Calculated properties

| Compound | Space group | System | Functional | Bulk modulus [GPa] |
|---|---|---|---|---|
| Au2Pt7 | P-31m, trigonal | at the lattice parameters of Ru2Pt7 | MACE-MPA-0 (machine-learned potential) | 300 |
| Li4Cu3 | I4/mmm, tetragonal | - | PET-OMat-S (machine-learned potential) | 35 |
| Cd6HgTe7 | R3m, rhombohedral | - | Stillinger-Weber (force field) | 43 |
| LiCdAlTe3 | Cm | - | PET-MAD-S 1.6 (machine-learned potential) | 31 |
| MnZn3Pt12 | Im-3m, cubic | - | MACE-MPA-0 (machine-learned potential) | 208 |
| Sr2IrRhZn4 | Amm2 | - | PET-OMAD-S (machine-learned potential) | 51 |
| CoPtAs | F-43m, cubic | at the lattice parameters of CoNiAs | PET-OMat-S (machine-learned potential) | 347 |
| NbMo15 | Pm-3m, cubic | - | PBEsol | 276 |
| HfZr2N2 | Immm, orthorhombic | - | PET-OMAD-S (machine-learned potential) | 185 |
| Ti2PtS6 | P-3m1, trigonal | - | r2SCAN+D3(BJ) | 46 |
| Fe3CoSi4 | R3, rhombohedral | - | PET-OMat-S (machine-learned potential) | 212 |
| PdCu | Pmmn, orthorhombic | at the lattice parameters of PdAg | PBEsol | 64 |